DFT results

According to PBEsol+DMFT, Al3 Cu2 Hf1 Ni1 Sc2 (Amm2, No. 38) ((001) biaxial strain, ε = +1.2%) has a calculated band gap of 0.00 eV.
At the PBEsol+DMFT level, FeCo7 (Fm-3m) (-2% biaxial strain in the (001) plane) shows a highest long-lived on-site d-electron moment in the paramagnetic (PM) phase of 1.637 μ_B, a highest instantaneous on-site magnetic moment of the d electrons of 2.284 μ_B and a quasiparticle mass enhancement factor m*/mb of 2.246.